Simulation summary

Calculations on the etch step (*CH2)SiF(CH3)2 + HF(g) → *CH3 + SiF2(CH3)2(g) (HF breaking the last Si-C back bond) on hydroxylated (101) face of α-cristobalite (SiO2) bearing 4.9 Q³ silanols per nm² (1.63 nm² supercell) with RPBE//r²SCAN+rVV10 (remark: r2SCAN+rVV10 missed its lab check on barriers) yield an activation energy Ea with respect to the adsorbed reactant state of 1.58 eV, a ΔE‡ measured from the separated reactants of 1.50 eV and a reverse barrier height measured from the adsorbed product state of 2.84 eV.